First-principles data

[DFT-HSE06] Lu3O (P63/mcm, No. 193), (10-10) in-plane biaxial strain of -1.6%: average DOS within approximately ±0.2 eV of the Fermi level = 0.650 states/eV per atom, strain energy per atom = 4.868 meV per atom, average in-plane stress (tensile positive) = -2.275 GPa
[DFT-PBEsol] Sc4FeZn3 (P4/mmm): average DOS within approximately ±0.2 eV of the Fermi level = 0.779 states/eV per atom, G_VRH = 46.36 GPa, modulus of elasticity (Hill average) = 119.2 GPa, stiffness matrix element C11 = 148.4 GPa, stiffness matrix element C12 = 59.02 GPa, stiffness matrix element C13 = 75.24 GPa